Simulation summary

| compound | space group | theory | volume [Å³ per atom] |
|---|---|---|---|
| Mn2CoPt2Ni3 | Amm2, No. 38 | PBEsol | 12.0 |